First-principles data

## perovskite CaTiO3 with 4 Ca replaced by Nd and 4 Ti by Al in a supercell of 8 formula units, single SQS realization, relaxed to zero stress then held at constant strain, P1 symmetry, a ≤ b ≤ c in the pseudocubic frame, monodomain state at 0 K
LDA results
remark: the same calculation in r2SCAN+rVV10 missed its lab check; the perovskite cell's tilts and polarity may come from its cation order; the cell is polar, so this may be a frozen ferroelectric's response; r2SCAN+rVV10 overestimates undoped CaTiO3's permittivity
average static dielectric constant: 35.8
static κ along the a axis: 37.6
static εr along b: 32.0
static permittivity εc: 37.7